BaIn2PaCl8 (Pmmm) / r²SCAN+rVV10 / unsigned quadrupole coupling constant (QCC) of In: 54.2 MHz / frequency of the uppermost In NQR line: 8.98 MHz
Zr2RuPt5 (Pbam) / r²SCAN / CIE 1976 lightness: 79 / CIELAB a*: 0.00 / b* value: -2 / CIE 1976 a,b chroma: 2
Tl2CaIrO6 (P21/c), 193Ir Mössbauer spectrum / r²SCAN / Ir IS vs. Ir metal: -0.12 mm/s
Ca3ZnGe2 (Pnma) / HSE / calculated band gap: 0.00 eV
monoclinic Y3Rh7As4 (C2/m, no. 12) / r²SCAN / absorptive part of the interband relative permittivity at 0.5 eV: 53 / absorptive part of the interband relative permittivity at 0.75 eV: 30 / absorptive part of the interband relative permittivity at 1 eV: 30 / absorptive part of the interband relative permittivity at 1.25 eV: 28 / absorptive part of the interband relative permittivity at 1.5 eV: 25 / absorptive part of the interband relative permittivity at 2 eV: 22
tetragonal RhIrIn2 (P4/mmm, no. 123) / r²SCAN / mean atomic volume: 16.6 Å3/atom
triclinic PdTeI2 (P-1, no. 2) / r²SCAN+rVV10 / number of 5p electrons per iodine atom in filled states: 5.2 / occupied I 5p band center relative to the valence band maximum: -2.47 eV
ScMn2Ni9 (P4/mmm) / r²SCAN / mean atomic volume: 11.6 Å3/atom